First-principles data

compound & space group & theory & computed direct band gap [eV] & computed band gap with SOC [eV] \\
\hline
thallium copper aluminum fluoride (TlCuAlF$_{6}$) & C2 & HSE06 & 4.07 & 3.99 \\